Computed values

crystal  system  functional  remark  isotropic hyperfine constant a(²⁹Si) [MHz]  silicon-29 dipolar hyperfine coupling constant (A∥ − A_iso)/2 [MHz]
Si-I  H_{i}, charge 0, spin 1/2, about D3d symmetry, nucleus: Si with 4 Si at 2.34 to 2.36 Å, 3.55 Å from the atom with the most spin, mean of 6 alike  DD-PBE0 on HSE06 geometries  this charge is never the stable one; probably depends on the cell's size; rough, as it's sensitive to the k-mesh; the isotropic part lacks core polarization  -9.42  0.46
4H-CSi  Ni_{Si}, 4H polytype, charge -2, spin 1, on the hexagonal site of Si, about C3v symmetry, nucleus: Si with 4 C at 1.81 to 1.91 Å, 3.05 Å from the atom with the most spin, mean of 3 alike  hybrid DFT (HSE06)  the isotropic part lacks core polarization  -7.74  -0.79